1. Sr2FeO3 (Immm): DFT (r2SCAN) total magnetic moment per atom 0.00 Bohr magnetons per atom